DFT results

Q: What does r²SCAN+U give for NiGa(BO3)2 (P-1)?
A: The u_rms(B) along a at 298 K is 0.058 angstrom, the rms displacement of B along the b axis at 298 K is 0.060 angstrom, the rms vibrational amplitude of boron in the c direction at 298 K is 0.071 angstrom, the u_rms(O) along a at 298 K is 0.061 angstrom, the rms displacement of O along the b axis at 298 K is 0.062 angstrom and the rms vibrational amplitude of oxygen in the c direction at 298 K is 0.075 angstrom.